First-principles data

With HSE, we obtain for Rh on Pb's site in galena (PbS) (Fm-3m) (with the pure elements as reservoirs) (remark: a hybrid suits this metal reservoir poorly; not checked against measurements) a midgap formation energy of 1.27 eV, a most stable charge state with the Fermi level at midgap of 1 e, a formation energy (charge +1, Fermi level at VBM) of 0.87 eV, a formation energy (charge 0, Fermi level at VBM) of 1.35 eV and a formation energy (charge -2, Fermi level at VBM) of 2.83 eV.

Calculations on InGaZnO4 (R3m) with [Si_Zn] = 4.9×10²⁰ cm⁻³ (4% of all Zn sites) (periodically doped crystal, Ga and Zn segregated by layer, neutral dopants in a C_s configuration, cell held at the pristine r2SCAN size and shape, no spin-orbit interaction) with r²SCAN (remark: not checked against measurements) yield an electron Fermi energy (E_F − E_c) from the unperturbed host band structure at the same carrier concentration of 1.135 eV and a rigid-band density of states at the Fermi level of the undoped host at the same electron concentration of 1.7e+21 per eV per cm³.